We ran PBEsol on Ta6 cluster adsorbed on the bare (100) surface of distorted cubic TaN (minimum-energy piled-up or vertical arrangement) (remark: a soft, vacancy-free slab, unlike the real crystal) and found that its shortest Ta-Ta bond length in the cluster is 2.53 angstrom, its shortest bond length to surface N is 2.05 angstrom, its Bader net charge on the supported cluster (positive = electron-deficient) is 1.26 e, its Hirshfeld-partitioned net spin moment on the supported cluster is 0.0 μ_B and its E$_{adh}$ (vs. isolated cluster at its as-adsorbed geometry, positive if bound) is 15.99 eV.

When the gas-phase ion-pair formation e⁻ + RhCp(CO)(NCMe) → RhCp(NCMe)⁻ + CO⁺ + e⁻ (NCMe: acetonitrile) is calculated with r2SCAN-D4//ωB97X-D3(BJ) (remark: not checked against measurements), the 0 K thermochemical threshold energy is 15.57 eV.

When the gas-phase reaction YCl2(SMe) → YCl2 + SMe is calculated with r2SCAN-D4//PBE0-D3(BJ) (remark: not checked against measurements), the DH_298 (bond dissociation enthalpy) is 355.9 kJ/mol.

When cyclo[C(CH$_2$CH$_3$)(SiI$_2$)CHCHCHCH]* on Ni/Si-terminated NiSi(111) is calculated with r2SCAN+rVV10//rev-vdW-DF2 (remark: the same calculation in rev-vdW-DF2 missed its lab check), the reaction energy of formation from gaseous CH$_4$, SiH$_4$, HI and H$_2$ is 3.59 eV.